First-principles data

formula; symmetry; system; method; remark; result
reaction Ir(MeCp)(cod)* → Ir(cod)* + (MeCp)* on Ir(211); -; cod: 1,5-cyclooctadiene; harmonic transition-state theory on rev-vdW-DF2; this method missed its lab check on barriers; "log10 of the forward rate constant in s⁻¹ at 200 °C 10.1; log10 of the forward rate constant in s⁻¹ at 300 °C 10.6; log10 of the forward rate constant in s⁻¹ at 400 °C 11.0; log10 of the reverse rate constant in s⁻¹ at 300 °C, per site at unit coverages -4.1; base-10 logarithm of the reactive sticking coefficient at 300 °C 0.0"
Ni2TaGa; Fm-3m; r2SCAN structure; r2SCAN with spin–orbit coupling; the lattice has imaginary phonons at 295 K in one or more functionals; average Fermi velocity 4.37 ×10⁵ m/s
bismuth (Bi); R-3m, rhombohedral; brittle cleavage parallel to the (01-12) crystallographic plane, A7 structure, cleaved between atomic layers separated by 3.07 Å; r²SCAN; -; "unrelaxed E_sep (opening δ = 1.05 Å) 0.560 J/m2; unrelaxed E_sep (opening δ = 1.4 Å) 0.705 J/m2; unrelaxed E_sep (opening δ = 1.9 Å) 0.827 J/m2; unrelaxed E_sep (opening δ = 2.6 Å) 0.900 J/m2; unrelaxed E_sep (opening δ = 3.6 Å) 0.928 J/m2; unrelaxed cleavage energy at full separation 0.935 J/m2"
the gas-phase reaction Be(OEt)2 → Be(OH)(OEt) + C2H4; -; -; ωB97M(2)//PBE0-D3(BJ); not checked against measurements; Δ‡H at 298 K (one step) 269.0 kJ/mol
monoclinic HfO2; P21/c; Si on Hf's site next to a vacancy of Hf, charge -3, spin 1/2, about C1 symmetry, nucleus: O with 3 Hf at 2.05 to 2.15 Å, 2.56 Å from the atom with the most spin; DD-PBE0 on HSE06 geometries; -; "isotropic ¹⁷O HFCC -14.5 MHz; b(¹⁷O) in A∥ = a + 2b -12.4 MHz; ¹⁷O C_Q -1.03 MHz; site spin magnetisation (Voronoi-cell integration) 0.071 electrons"
Si(001)-(2×1) with all other surface sites capped by H; -; "reaction C2H2(g) → C2H2* (addition to dangling bonds; one C atom bonds to each site) at the two atoms of one dimer (bare Ge and bare Ge), 2.36 nm² supercell"; ωB97M-V//r2SCAN+rVV10 with a CCSD(T) cluster correction; not checked against measurements; "E_ads of the unreacted molecule (negative = bound) -0.46 eV; reaction energy from separated reactants to product -2.13 eV"
copper dialuminide (CuAl2); I4/mcm, tetragonal; glide on (121) with slip vector 1/2[1-11], interlayer distance across the slip plane: 1.17 Å; r²SCAN; -; modulus of the Burgers vector for this slip 4.875 Å
calcium-doped Hf0.5Zr0.5O2 in the polar Pca2_1 phase, Ca on 3.12% of cation sites with compensating V_O on 1.56% of O sites; -; film orientation (001), -3% biaxial strain, single quasi-random Zr16Hf15CaO63 supercell, lowest unconstrained path located for switching 32 formula units; r²SCAN; "not checked against measurements; the path passes a structure below both polar states"; ferroelectric switching barrier 24.8 meV per formula unit
aqueous cleavage of the Si-O bond of Si(CH3)3-OSi(CH3)2(OSi(CH3)3) by OH⁻; -; 3 additional explicit water molecules, 1 M etchant, associative mechanism; ωB97M-V/C-PCM//B3LYP-D4; this method missed its lab check; "Gibbs free energy of association of the separated reactants into the reactant complex at 25 °C 42.3 kJ/mol; G(TS1) − G(separated reactants) for Si–O formation at 25 °C 77.3 kJ/mol; ΔG(separated reactants → intermediate adduct) at 25 °C 72.4 kJ/mol; Gibbs free energy of TS2 (Si–O bond cleavage) relative to the separated reactants at 25 °C 85.7 kJ/mol; product-complex free energy at 25 °C, referenced to the free reactants 23.6 kJ/mol"
amorphous multicomponent oxide with In, Ga and Zn cations in a mole ratio of 1:3:6; -; In atom (bonded to 5 O at 2.05 to 2.19 Å), pristine, quenched model 1; r2SCAN with semicore states; "such values missed their lab check, which had only other elements; a learned potential made the glass"; ¹¹⁵In NMR quadrupolar coupling parameter C_Q -214 MHz
polar o-Hf0.5Zr0.5O2 with 18.8% of the cations replaced by Ce; -; cell and ions relaxed to zero stress, single Hf13Zr13Ce6O64 SQS cell, single-domain state, 1 along the long axis, 3 along P measured from the fluorite phase; r2SCAN+rVV10; not checked against measurements; "piezoelectric strain coefficient d33 -2.8 pm/V; piezoelectric strain coefficient d31 -1.2 pm/V; piezoelectric strain coefficient d32 -2.4 pm/V; piezoelectric strain coefficient d15 -1.4 pm/V; piezoelectric strain coefficient d24 8.7 pm/V; d33,f piezo coefficient of a clamped thin film (c-axis direction) -4.09 pm/V"
baddeleyite (zirconium dioxide); -; carbon–magnesium complex (CO–MgZr), charge +4, at a 3-fold site of O, C1 symmetry, local vibrational mode: the 3rd highest of 3, mostly of atoms other than the defect's C; r²SCAN; its lab check passed, but had no case like this; change in harmonic wavenumber when the defect's carbon-12 atom is replaced by carbon-13 -1.5 cm-1
Cl2 adsorbate on the clean (111) surface of aluminum; -; coverage 0.91 per nm², reacted: split into 2 × Cl (on Al), 1 Cl-Cl bond opened; vdW-DF2; -; shortest adsorbate–surface Cl–Al distance 2.19 Å
monoclinic gallium(III) oxide; -; phosphorus dopant on an oxygen site (PO), charge 0, spin 1/2, on the O site with 3 Ga at a mean 1.91 Å, about Cs symmetry, nucleus: O with 3 Ga at 1.84 to 1.96 Å, 3.16 Å from the atom with the most spin, mean of 2 alike; HSE; this charge is never the stable one; "isotropic ¹⁷O HFCC -18.2 MHz; b(¹⁷O) in A∥ = a + 2b -3.92 MHz; ¹⁷O C_Q 6.71 MHz; quadrupole asymmetry parameter 0.03; site spin magnetisation (Voronoi-cell integration) 0.028 electrons; PAW-sphere s spin population of the atom 0.002 electrons"
an adatom of F on free-standing monolayer SnO; -; -; r2SCAN+rVV10; -; charge state with the lowest formation energy at midgap E_F -1 e
amorphous multicomponent oxide with In, Ga and Zn cations in a mole ratio of 1:1:2; -; "O atom (bonded to 1 In, 1 Ga and 2 Zn; 2.92 Å from the defect) at an O vacancy (charge +2; the missing O was bonded to 1 Ga and 2 Zn; nearest metals Zn at 1.9 Å, Zn at 2.1 Å, Ga at 2.6 Å, Ga at 3.1 Å and Zn at 3.2 Å)"; r²SCAN; "not checked against measurements; a learned potential made the glass; without the cell's charged background, about 0.2 eV higher per unit of positive charge; with the core hole its sign may differ"; "initial-state chemical shift of the O 1s binding energy from its mean in the defect-free film 0.09 eV; initial-state ΔBE(O 1s) vs. the same atom without the defect 0.13 eV"
elementary step CH3C(C)C(CC)CHCHCC* + * → CCCHCHCCC* + CH3CC* on Ru(0001); -; -; rev-vdW-DF2; -; "C–C separation in the transition state of the bond undergoing scission 2.23 Å; ν‡ (magnitude of the imaginary frequency, fixed slab) 445 cm-1; net charge on the adsorbate at the saddle point (Bader partitioning) -1.92 e; ZPE correction to the forward barrier -0.07 eV"
gas-phase reaction RuCpMe(CO)2 → RuCpMe(CO) + CO; -; -; CCSD(T)//PBE0-D3(BJ); -; reaction enthalpy for bond cleavage at 298 K 206.0 kJ/mol
indium zinc oxide (amorphous, 1 In per 2 Zn); -; Zn atom (bonded to 5 O at 1.96 to 2.34 Å), pristine, quenched model 2; r²SCAN; "such values missed their lab check; a learned potential made the glass"; "C_Q(⁶⁷Zn) -18.0 MHz; η (EFG) 0.53"
a-InGaZnO4 (low density, 5.24 g/cc); -; "O atom (of a hydroxyl; neighbours Ga at 1.84 Å (which has 4 O), Zn at 2.00 Å (4 O); H at 0.982 Å; 0.98 Å from the defect) at interstitial H (charge +1; as a hydroxyl; nearest metals Ga at 2.3 Å, Zn at 2.6 Å, Zn at 2.8 Å, Ga at 3.3 Å and In at 3.5 Å)"; HSE06 ΔSCF on r2SCAN geometries; "a learned potential made the glass; without the cell's charged background, about 0.2 eV higher per unit of positive charge"; O 1s core-level shift (CLS) from the mean O binding energy in the pristine film 1.89 eV
tetragonal (P42/nmc) Hf0.5Zr0.5O2:Fe with Fe at a cation-site fraction of 6.25% and compensating V_O at an O-site fraction of 1.56%; -; stress-free, Hf15Zr15Fe2O63 SQS supercell, one configuration; r2SCAN+rVV10; not checked against measurements; "shortest axis of the pseudocubic unit cell 5.062 Å; intermediate pseudocubic lattice constant 5.071 Å; maximum pseudocubic lattice parameter 5.177 Å"
gaseous MoCl(OH)⁻; -; sextet, anion of: chloro(hydroxo)molybdenum; PBE0-D3(BJ)//ωB97X-D3(BJ); -; electronic spin-state splitting E_quartet − E_sextet 0.60 eV
near-interfacial V_O in an amorphous HfO2/In3GaZn2O8 bilayer, both layers amorphous; -; interface 1, depth 2.9 Å into a-In3GaZn2O8, CN(Ga) = 2, CN(In) = 2; HSE; one site in one model; "net spin moment, q = 0 0.00 μ_B; shortest In-In distance across the vacancy in charge state 0 2.89 Å"
Cl atom loss from gaseous InOCl to form InO; -; -; r2SCAN-D4//ωB97X-D3(BJ); not checked against measurements; bond cleavage energy at 0 K 3.33 eV
single Rh-for-Sc substitution 2.6 Å under the mixed Al–Sc termination of Al3Sc(111); -; -; rev-vdW-DF2; -; "height of Rh relative to the top atomic plane of the clean surface -2.94 Å; Rh off-centering distance 0.45 Å; closest rhodium–aluminum contact distance 2.51 Å; q_Bader(Rh) -2.24 e; greatest distance moved by a host atom 0.22 Å"
solid Ti(C4H12AsClN2)(NMe2)Cl3 (C4H12AsClN2 has SMILES CN(C)[As](Cl)N(C)C); -; molecular crystal, space group P21/c, 4 formula units per primitive cell; r2SCAN-D4//rev-vdW-DF2; the same calculation in rev-vdW-DF2 missed its lab check on differences between like compounds; "static-lattice sublimation energy 116.9 kJ/mol; ΔH_sub(298 K) estimated as ΔE_static − 2RT 111.9 kJ/mol; dispersion component (D4) of the static energy of sublimation 65.1 kJ/mol"
CH3C(CH2)(CH3)N surface species on an WSi2(112) slab (tetragonal, Si-terminated); -; -; rev-vdW-DF2; -; "q_Bader(ads) -1.97 e; adsorption-induced work function change at a coverage of one adsorbate per 1.24 nm² -0.61 eV; highest harmonic vibrational frequency of the adsorbate 3013 cm-1"
amorphous In-Ga-Zn oxide (In:Ga:Zn = 1:2:1); -; "Ga atom (bonded to 5 O; to 4 O without the defect; 3.94 Å from the defect) at an O vacancy (charge +2; the missing O was bonded to 1 In and 2 Ga; nearest metals In at 1.8 Å, Ga at 2.1 Å, Ga at 2.9 Å, Zn at 3.2 Å and Ga at 3.3 Å)"; HSE06 on r2SCAN geometries; "such values missed their lab check; a learned potential made the glass"; ⁷¹Ga C_Q -36.4 MHz
hexagonal La2O3; P-3m1; Al on La's site, charge -1, spin 1/2, about Cs symmetry, nucleus: Al with 4 O at 1.79 to 1.81 Å, part of the defect, 3.92 Å from the atom with the most spin; HSE; "the cell is far too small for this state; the isotropic part lacks core polarization"; "²⁷Al Fermi contact coupling A_iso 16.3 MHz; axial part b of the aluminum-27 hyperfine interaction (A∥ = A_iso + 2b) 0.40 MHz"
Si2N2O; Cmc21; N on O's site next to a vacancy of O, charge +2, spin 1/2, about Cs symmetry, nucleus: O with 2 Si at 1.61 to 1.63 Å, 5.18 Å from the atom with the most spin, mean of 2 alike; HSE; -; "smallest-magnitude principal value of the ¹⁷O hyperfine tensor -1.87 MHz; intermediate-magnitude principal value of the ¹⁷O hyperfine tensor -1.92 MHz; principal component of A(¹⁷O) with the largest absolute value -3.14 MHz; core spin-polarisation contribution to A_iso(¹⁷O) 0.24 MHz"
the gas-phase dissociation SiF4(thf)⁻ (in loosely held pieces) → SiF3(thf)⁻ (as loosely held pieces) + F; -; thf: tetrahydrofuran; ωB97M-V//ωB97X-D3(BJ); "not checked against measurements; the ion is at best metastable; a dipole-bound anion wouldn't show in this basis"; reaction energy for dissociation at 0 K 4.09 eV
C2H4 adsorbate on the clean (110) surface of tungsten; -; 0.88 intact molecules per nm²; RPBE; the same calculation in r2SCAN+rVV10 missed its lab check; E_ad (negative values indicate attraction to the surface) -1.09 eV